Simulation summary

crystal, space group, method, result
KNa2VO4, I-42m, HSE06, calculated bandgap 5.66 eV
Ti3Pt3Ge2C, I-4m2, PBEsol0, volume 15.9 A^3/atom
Au2Al2SSe3, C2, r²SCAN, direction-averaged hole mass mh (harmonic mean) 1.068 mₑ
Pb3CdSe4, R-3m, SOGGA11, E_f -0.52 eV atom⁻¹